α-cristobalite SiO2(101) with 4.9 single silanols per nm², band of the La-O stretch of OH bonded to La (one mode per cell) at the reacting site after the step La-O-H* + HfCl4 → La-O-HfCl3* + HCl (earlier: LaCp3 binds at O-H and loses Cp as CpH, then H2O replaces the grafted group's Cp with OH, releasing CpH (twice)), 1.6 nm² cell
functional: rev-vdW-DF2
remark: the product may have lower forms
mean bond length ⟨r⟩ of the stretching bonds: 2.244 Å